* Co2P (dicobalt phosphide) in Fm-3m, biaxial ε_∥ = +2.25%, (001) plane: DFT (r2SCAN) density of states within about 0.2 eV of the Fermi level 0.483 states/eV per atom, mean Fermi velocity 5.284 10⁵ m/s, energy relative to the unstrained cell 17.23 meV/atom, mean in-plane stress, positive in tension 10.87 GPa
* TaFePtNi in P4mm: DFT-PBE density of states within about 0.2 eV of the Fermi level 0.950 states/eV per atom, mean Fermi velocity 3.166 10⁵ m/s, spin polarisation near the Fermi level -48.10 %, largest spin moment on one atom 2.943 μB
* PbSnPBi in R3m, external pressure of 1 GPa: DFT-PBE density of states within about 0.2 eV of the Fermi level 0.385 states/eV per atom
* Sn2GeSi2 in Imm2, -1.2% uniaxial strain along [100]: DFT (LDA) density of states within about 0.2 eV of the Fermi level 0.055 states/eV per atom, energy relative to the unstrained cell 1.252 meV/atom, uniaxial stress, positive in tension -1.281 GPa